{"compound": "BN", "space_group": "F-43m", "system": "Be on B's site next to Be on B's site, in its lowest form at each charge", "method": "r²SCAN", "remark": "the pair may not be bound; not checked against measurements", "P_min (q = -2, EF at VBM), lowest principal value of the elastic dipole tensor Pij (P > 0 for expansion) [eV]": 13.0, "intermediate principal value of the elastic dipole tensor (positive = expansive) for charge state -2, Fermi level at the VBM [eV]": 14.4, "highest principal component of the elastic dipole tensor, P_max (charge state -2, Fermi level at the valence band maximum, positive for expansion of the host) [eV]": 15.3}
{"compound": "sinoite (Si₂N₂O)", "system": "defect pair of B replacing Si and antisite N on the O sublattice (B_Si–N_O), in its lowest form at each charge", "method": "r²SCAN", "remark": "the supercell may bias an open shell's anisotropy; not checked against measurements", "P_min (q = -1, EF at VBM), lowest principal value of the elastic dipole tensor Pij (P > 0 for expansion) [eV]": -3.9, "intermediate principal value of the elastic dipole tensor (positive = expansive) for charge state -1, Fermi level at the VBM [eV]": -2.8, "highest principal component of the elastic dipole tensor, P_max (charge state -1, Fermi level at the valence band maximum, positive for expansion of the host) [eV]": -0.6}
{"compound": "MgO", "system": "defect pair of Sc replacing Mg and Ti replacing Mg (Sc_Mg–Ti_Mg), in its lowest form at each charge", "method": "HSE", "remark": "the pair may not be bound; the supercell may bias an open shell's anisotropy; not checked against measurements", "P_min (q = +2, EF at VBM), lowest principal value of the elastic dipole tensor Pij (P > 0 for expansion) [eV]": 7.1, "intermediate principal value of the elastic dipole tensor (positive = expansive) for charge state +2, Fermi level at the VBM [eV]": 8.5, "highest principal component of the elastic dipole tensor, P_max (charge state +2, Fermi level at the valence band maximum, positive for expansion of the host) [eV]": 9.1}
{"compound": "alpha-Al2O3", "space_group": "R-3c", "system": "Tc on Al's site, in its lowest form at each charge", "method": "HSE", "remark": "the supercell may bias an open shell's anisotropy; not checked against measurements", "lowest principal value of the force dipole tensor at defect charge q = 0 (positive when it dilates the crystal) [eV]": 10.8, "middle principal value of the elastic dipole tensor Pij at q = 0 (positive = expands the crystal) [eV]": 12.4, "maximum eigenvalue of the elastic dipole tensor Pij for q = 0 (positive = expansive) [eV]": 13.3}